First-principles data

According to r2SCAN meta-GGA, C on O's site next to interstitial H in α-quartz SiO2 (P3221) (charge +1) (remark: such values missed their lab check) has an initial-state O 1s core-level shift (CLS, binding-energy scale) from pristine bulk for one atom in the shell 3.0 Å from the defect center, higher in value of the shell's 2 site classes of 1.46 eV, a defect-induced change in the 1s binding energy of one oxygen atom 3.2 Å from the center of the defect (initial-state model, relative to the perfect crystal) of 1.26 eV and a defect-induced change in the 1s binding energy of one oxygen atom 3.3 Å from the center of the defect (initial-state model, relative to the perfect crystal) of 1.13 eV. At the r2SCAN meta-GGA level, a nearest-neighbor O_i–Zr_Hf pair in baddeleyite-type hafnium(IV) oxide (charge state +2) (remark: such values missed their lab check) shows a defect-induced change in the 1s binding energy of one oxygen atom 1.3 Å from the center of the defect (initial-state model, relative to the perfect crystal) of 3.82 eV, a defect-induced change in the 1s binding energy of one oxygen atom 1.5 Å from the center of the defect (initial-state model, relative to the perfect crystal) of 6.13 eV, a defect-induced change in the 1s binding energy of one oxygen atom 1.6 Å from the center of the defect (initial-state model, relative to the perfect crystal) of 0.51 eV, a defect-induced change in the 1s binding energy of one oxygen atom 2.1 Å from the center of the defect (initial-state model, relative to the perfect crystal) of 0.67 eV, a defect-induced change in the 1s binding energy of one oxygen atom 2.4 Å from the center of the defect (initial-state model, relative to the perfect crystal) of 0.47 eV and an initial-state O 1s BE shift vs. pristine bulk (one atom at 2.9 Å from the defect center, lower-valued of 2 distinct environments there) of 0.40 eV. At the r2SCAN meta-GGA level, a nearest-neighbor N_O–N_O pair in alpha-aluminum(III) oxide (charge state 0) (remark: such values missed their lab check) shows a defect-induced change in the 1s binding energy of one oxygen atom 2.4 Å from the center of the defect (initial-state model, relative to the perfect crystal) of -0.59 eV, an O 1s core-electron binding energy shift ΔCEBE referenced to defect-free bulk (initial-state model, mean of 2 atoms at a distance of 2.5 Å from the defect centre) of -0.28 eV, a defect-induced change in the 1s binding energy of one oxygen atom 2.6 Å from the center of the defect (initial-state model, relative to the perfect crystal) of -0.19 eV, a defect-induced change in the 1s binding energy of one oxygen atom 3.0 Å from the center of the defect (initial-state model, relative to the perfect crystal) of 0.14 eV, a defect-induced change in the 1s binding energy of one oxygen atom 3.2 Å from the center of the defect (initial-state model, relative to the perfect crystal) of -0.11 eV and a defect-induced change in the 1s binding energy of one oxygen atom 3.5 Å from the center of the defect (initial-state model, relative to the perfect crystal) of 0.11 eV.